Calculated properties

With LDA, we obtain for ZrTi2ZnIn2 (I4/mmm) (remark: doubtful: it includes the strain energy of another functional's geometry) a mixing energy relative to Zr3ZnIn2 and Ti3ZnIn2 in the P4/mmm structure of 9.882 meV/atom.